Calculated properties

Task: estimate the HSE06 hybrid DFT result for the Pt-Pd-Al compound PtPd2Al (space group #69) (+2% uniaxial strain along [100]).
Answer: computed band gap 0.0 eV

Task: estimate the SevenNet-l3i5 (machine-learned potential) result for SnReF6 (space group R-3).
Answer: formation energy per atom -2.1 eV atom⁻¹

Q: What does r2SCAN meta-GGA give for the cadmium strontium rhodium oxide CdSr2RhO5 (space group #71) (-2.25% biaxial strain in the (001) plane, other dimensions held)?
A: The electronic density of states near the Fermi level (within about 0.2 eV) is 0.207 states/eV per atom, the E_strained − E_unstrained is 14.67 meV atom⁻¹ and the average in-plane stress (tensile positive) is -7.548 GPa.

Task: estimate the r2SCAN meta-GGA result for ZrTaC2 (space group P-3m1).
Answer: compression modulus 281 GPa

Q: What does HISS give for KPtH3 (space group P63/mmc) (remark: doubtful)?
A: The electronic density of states near the Fermi level (within about 0.2 eV) is 0.068 states/eV per atom.

Task: estimate the MEAM (force field) result for D03 triiron aluminide (+0.75% uniaxial strain along [110]).
Answer: volume 12 Å³ per atom

Task: estimate the HSE06 hybrid DFT result for the Ni-Cu-Al compound Ni2Cu4Al (space group #160) (-2.4% biaxial strain in the (0001) plane, other dimensions held).
Answer: electronic density of states near the Fermi level (within about 0.2 eV) 0.265 states/eV per atom

Q: What does r2SCAN meta-GGA give for GeSi8C (space group R3m) (-4.5% uniaxial strain along [11-20])?
A: The lattice parameter along the a axis is 3.728 Å, the lattice parameter c is 46.11 Å, the crystal density is 2.866 g cm⁻³, the mean distance to the closest neighbouring atom is 2.191 Å, the shortest C nearest-neighbour distance is 1.899 Å and the longest C–neighbour distance in the first coordination sphere is 1.899 Å.